DFT results

| Compound | Space group | Functional | Result |
|---|---|---|---|
| GaTeCl | Pnnm | r2SCAN+rVV10 | average atomic basin volume of gallium from Bader analysis 16.1 Å3; average atomic basin volume of tellurium from Bader analysis 38.2 Å3; average atomic basin volume of chlorine from Bader analysis 31.7 Å3 |
| Ca2NiCuGa | Imm2 | DFT (r2SCAN) | ρλ along the worst axis 34.6 ×10⁻¹⁶ Ω m² |